First-principles data

With TASK, we obtain for a regular Si-Si bond with added N near the interface of nitrided SiO2 on Si(001) (1.2 Å from interface 1 on the Si side) (remark: one site in one model; shallow levels aren't counted) a q(E_F = E_VBM), Si of 0.00 e and a defect charge state with the Fermi level at the Si conduction band edge of -1 e.